CoCeO3 (Cmcm, No. 63) / HSE / calculated band gap 2.18 eV
K3CmSb2O6 (P-3m1, No. 164) / HSE / calculated band gap 3.56 eV